First-principles data

Pb2SeTe (11-20) (R-3m, rhombohedral), 4.4 Å film by PBE → conduction band minimum below the vacuum level 3.41 eV
AuCuO4F2 (C2), sheet, 2 layers by HSE06 → conduction band minimum below the vacuum level 6.03 eV
Al4P2AsSb (010) (Cm, monoclinic), 4.1 Å film by PBE+D4 → conduction band minimum below the vacuum level 3.82 eV
wurtzite mercury selenide (10-10) (P6_3mc, hexagonal), 7.5 Å film by PBEsol → conduction band minimum below the vacuum level 4.75 eV